First-principles data

[r²SCAN ΔSCF on r²SCAN+rVV10 geometries] fluorinated (111) surface of cubic bixbyite Y2O3 with 3.1 bridging F atoms per nm², C atom (in CHO2; bonded to H and 2 O) of reacted HCOOH (split into CHO2 (on Y) and H (on O)), coverage 0.52 per nm² (remark: not checked against measurements; other products may be lower): initial-state part of the C 1s shift (relative to C bonded to H and 2 O in gaseous HCOOH) = -0.21 eV
[r²SCAN ΔSCF on r²SCAN+rVV10 geometries] OH-terminated α-cristobalite SiO2(101) bearing 4.9 single Si–OH groups per square nanometer, C atom (bonded to H, 2 C and La; one of 12 alike) of intact adsorbed La(iPrCp)3, coverage 0.61 per nm² (remark: not checked against measurements): initial-state part of the C 1s shift (relative to C bonded to H, 2 C and La in gaseous La(iPrCp)3, a mean over 12 such atoms) = 0.17 eV
[r²SCAN ΔSCF on r²SCAN+rVV10 geometries] clean (-111)-oriented monoclinic HfO2 surface, C atom (bonded to O and Co) of intact adsorbed CoCp(CO)2, coverage 0.76 per nm² (remark: not checked against measurements): initial-state part of the C 1s shift (relative to C bonded to O and Co in gaseous CoCp(CO)2) = 0.43 eV
[r²SCAN ΔSCF on r²SCAN+rVV10 geometries] (0001) face of hexagonal-phase La2O3 after hydroxylation, with OH at an areal density of 10.0 nm⁻², C atom (in C8H24N4Ta; bonded to 3 H and N; one of 8 alike) of the adsorbed product of the step O-H* + Ta(NMe2)5 → O-Ta(NMe2)4* + HNMe2, coverage 0.83 per nm² (remark: not checked against measurements; one of several forms of this termination; the surface is metastable, as it has a lower form; the product may have lower forms): initial-state part of the C 1s shift (relative to C bonded to 3 H and N in gaseous Ta(NMe2)5) = -0.49 eV